Computed values

PbNiCr2O8 (P-3m1) / DFT-HSE06 / computed band gap 3.5 eV
BaCaAg4 (P6/mmm) / DFT-r2SCAN / bulk modulus 43 GPa
Cu8Ga3 (C2/m) / DFT-r2SCAN / volume 12 Å³ per atom
Fe4RhAl5 (Pmmm) / DFT-r2SCAN / mean Bader charge (Fe) -1.46 e / mean Bader charge (Rh) -2.28 e / mean Bader charge (Al) 1.63 e
Pt2Sb (Cmc21) / DFT-r2SCAN / states at the Fermi level 0.46 per eV per atom
CaY2Se4 (Pnma) / r2SCAN+rVV10 / mean Bader basin volume (Ca) 14.2 Å³ / mean Bader basin volume (Y) 15.1 Å³ / mean Bader basin volume (Se) 35.4 Å³
BiNiTaO6 (P42nm) / r2SCAN+U / elastic constant (C11) 219 GPa / elastic constant (C12) 148 GPa / elastic constant (C13) 129 GPa / elastic constant (C33) 361 GPa / elastic constant (C44) 73.5 GPa / elastic constant (C66) 170 GPa
SrAg(CO3)2 (C2/c) / DFT-r2SCAN / electron mass (at 8° from [101]) 2.1 m_e / electron mass (along b) 5.6 m_e / electron mass (at 16° from [10−1]) 7.3 m_e
MgPdSn3 (C2/m) / DFT-r2SCAN / permittivity at 633 nm (ε1) -11 / permittivity at 633 nm (ε2) 32
CoZnSb6 (C2/m) / r2SCAN+rVV10 / computed band gap 0.0 eV
Cu4Zn4Al (I4/mmm) / DFT-r2SCAN / mean Bader charge (Cu) -0.22 e / mean Bader charge (Zn) -0.06 e / mean Bader charge (Al) 1.12 e
Sm2Ni2In (Cmmm) / DFT-r2SCAN / mean Bader basin volume (Sm) 19.5 Å³ / mean Bader basin volume (Ni) 18.2 Å³ / mean Bader basin volume (In) 30.6 Å³
Nb3Rh (Fm-3m) / DFT-r2SCAN / interband ε2 (3 eV) 20 / interband ε2 (5 eV) 14
K4Ag3Br10 (I4/mmm) / r2SCAN+rVV10 / plasma frequency 2.38 eV / rms Fermi velocity 4.78 ×10⁵ m/s / resistivity times mean free path 49.0 ×10⁻¹⁶ Ω m² / lowest plasma frequency 0.37 eV / highest plasma frequency 2.90 eV / resistivity times mean free path along best axis 33.3 ×10⁻¹⁶ Ω m²
CrPd5Sb (P4/mmm) / DFT-r2SCAN / field gradient Vzz (Cr) -0.86 ×10²¹ V/m² / field gradient's asymmetry (Cr) 0.00 / quadrupole coupling size (Cr) 3.11 MHz / highest NQR line (Cr) 1.56 MHz / field gradient Vzz (Sb) -4.18 ×10²¹ V/m² / field gradient's asymmetry (Sb) 0.00
C12H14I2N2O8 (P-1) / r2SCAN+rVV10 / hole mass (at 10° from b) 9.9 m_e / hole mass (at 15° from [10−1]) 17 m_e / hole mass (at 29° from [101]) 24 m_e